DFT results

| Compound | Space group | Theory | Remark | Result |
|---|---|---|---|---|
| Sc2CSb | R-3m, no. 166 | r²SCAN | - | shear modulus 57 GPa; Young's modulus 145 GPa |
| AcIn3 | P6_3/mmc, no. 194 | r2SCAN+rVV10 | - | formation energy -0.57 eV per atom |
| Ti5Si2C3 MAX phase | - | GGA-PBEsol | - | volume 12.1 Å³ per atom |
| DySi3O | P2_1/m, no. 11 | r2SCAN+rVV10 | 4f moments left out | magnetic moment 0.00 μB per atom |